compound  symmetry  case  experimental value  method  remark  net moment [μB/atom]
orthorhombic Co10NiPtAl4  Imm2, No. 44  -  -  r2SCAN  -  0.95
HfIrCoGa  F-43m  -  -  PBEsol  -  0.25
orthorhombic Pt3Ni7  Pmm2, No. 25  (110) surface, thickness t = 6.3 Å  -  PBEsol  -  0.65
tetragonal MnNi3  I4/mmm, No. 139  -  MnNi3 (Pm-3m): saturation moment per atom = 1.015 μB (ordered, annealed 3 weeks at 470 C, extrapolated to infinite field and 0 K, specific magnetization)  PBEsol  not the ground state; doubtful  1.04
monoclinic Mn2Pd6Ag  C2/m, No. 12  -  -  HSE03  not the ground state  1.10
tetragonal Fe5Co4Pd  P4/m, No. 83  -  -  r2SCAN  -  2.30
orthorhombic manganese orthogermanate  Pbam, No. 55  (010) surface, thickness t = 9.3 Å  -  HSE06  not the ground state  1.43
VNbO4  C2/m  (110) surface, 11.0 Å film  -  N12  -  0.33
monoclinic V2IrTe6  C2/m, No. 12  (010) surface, thickness t = 5.9 Å  -  PBEsol  -  0.00
tetragonal ScMnGe  P4/nmm, No. 129  (001) surface, thickness t = 13.4 Å  -  LDA  -  0.72
trigonal MnPd2O6  P-31m, No. 162  -  -  PBEsol+SOC  -  0.33
monoclinic copper(II) hexafluorozirconate  C2/m, No. 12  -  -  r2SCAN+rVV10  -  0.12
monoclinic Pd5Ni7  C2/m, No. 12  (100) surface, thickness t = 5.8 Å  -  r2SCAN  -  0.69
LiTiFePt  F-43m  -  -  LDA  -  0.02
tetragonal MoFe4  I4/m, No. 87  -  -  MS-B86bl  doubtful  1.69
tetragonal YFe4As2  P4_2/mnm, No. 136  (100) surface, thickness t = 7.1 Å  -  HSE06  -  1.50